First-principles data

Al(N(CH₃)₂)2I* on Al-terminated Al₃Ta(110) | rev-vdW-DF2 | shortest interfacial Al–Ta bond, adsorbate Al to surface Ta: 2.80 Å | shortest Al(adsorbate)–Al(surface) bond length: 2.84 Å | shortest interfacial N–Al bond, adsorbate N to surface Al: 2.03 Å | Al–N bond length in the adsorbate: 2.02 Å | C–N bond length in the adsorbate: 1.48 Å | Al–I bond length in the adsorbate: 2.65 Å